r²SCAN predicts that Ti at the Σ3 (111)[1-10] symmetric tilt grain boundary in fcc Cu (most stable site, one solute atom per 0.66 nm²) has a r_min(Ti–Cu) measured from the solute of 2.56 angstrom, a Bader charge of the titanium solute of 1.39 e and a Voronoi volume of the Ti solute of 12.0 Å³.